Simulation summary

Cs4CrGeBr12 (R-3m), +1.5% uniaxial strain along [0001] by PBEsol+DMFT → largest lasting moment of a d shell in the paramagnet 2.477 μB, largest instantaneous moment of a d shell 2.829 μB
La2AgHg (Fm-3m) by PET-OMAD-S (machine-learned potential) → longitudinal speed of sound in a polycrystal 2.679 km/s, transverse speed of sound in a polycrystal 0.822 km/s, elastic Debye temperature 92.33 K
Pd2Cu2Sn (C2/m), +3% biaxial strain in the (001) plane by r²SCAN → density of states within about 0.2 eV of the Fermi level 0.375 states/eV per atom, energy relative to the unstrained cell 6.976 meV/atom, mean in-plane stress, positive in tension 2.972 GPa
Mo3Ru4Ti (I4/mmm) by GGA-PBEsol → bulk modulus 274 GPa